compound	symmetry	theory	result
TiAlSbO₆	P4₂nm	r2SCAN+U	mean linear thermal expansion at 300 K in the full quasi-harmonic approximation by r2SCAN+U 5.0 10⁻⁶/K; share of the positive part of the expansion at 300 K that modes with a negative Grüneisen parameter cancel, by r2SCAN+U 4 %; ratio of the lattice thermal conductivity to the linear expansion at 300 K in r2SCAN+U 3.52 MW/m
Cu₂Ac₂O₅	Pbam	r2SCAN+U	mean linear thermal expansion at 300 K in the full quasi-harmonic approximation by r2SCAN+U 13.8 10⁻⁶/K; share of the positive part of the expansion at 300 K that modes with a negative Grüneisen parameter cancel, by r2SCAN+U 0.00 %
Mn₂BaO₃	Immm	r2SCAN+U	mean linear thermal expansion at 300 K in the full quasi-harmonic approximation by r2SCAN+U 13.0 10⁻⁶/K; share of the positive part of the expansion at 300 K that modes with a negative Grüneisen parameter cancel, by r2SCAN+U 0.00 %
TiPt₂O₆	P4₂/mnm	r2SCAN+U	mean linear thermal expansion at 300 K in the full quasi-harmonic approximation by r2SCAN+U 3.3 10⁻⁶/K; share of the positive part of the expansion at 300 K that modes with a negative Grüneisen parameter cancel, by r2SCAN+U 10 %
ilmenite-type MnNiO₃	-	r2SCAN+U	mean linear thermal expansion at 300 K in the full quasi-harmonic approximation by r2SCAN+U 7.1 10⁻⁶/K; share of the positive part of the expansion at 300 K that modes with a negative Grüneisen parameter cancel, by r2SCAN+U 0.00 %
Mn2TiO6	P42/mnm	r2SCAN+U	mean linear thermal expansion at 300 K in the full quasi-harmonic approximation by r2SCAN+U 5.2 10⁻⁶/K; share of the positive part of the expansion at 300 K that modes with a negative Grüneisen parameter cancel, by r2SCAN+U 3 %; ratio of the lattice thermal conductivity to the linear expansion at 300 K in r2SCAN+U 4.99 MW/m
Li7V2O6F3	C2/m	r2SCAN+U	mean linear thermal expansion at 300 K in the full quasi-harmonic approximation by r2SCAN+U 26.7 10⁻⁶/K; share of the positive part of the expansion at 300 K that modes with a negative Grüneisen parameter cancel, by r2SCAN+U 0.00 %
MoLiO₂	R-3m	r2SCAN+U	mean linear thermal expansion at 300 K in the full quasi-harmonic approximation by r2SCAN+U 17.6 10⁻⁶/K; share of the positive part of the expansion at 300 K that modes with a negative Grüneisen parameter cancel, by r2SCAN+U 2 %
TiGaSbO₆	P4₂nm	r2SCAN+U	mean linear thermal expansion at 300 K in the full quasi-harmonic approximation by r2SCAN+U 5.5 10⁻⁶/K; share of the positive part of the expansion at 300 K that modes with a negative Grüneisen parameter cancel, by r2SCAN+U 0.00 %; ratio of the lattice thermal conductivity to the linear expansion at 300 K in r2SCAN+U 2.77 MW/m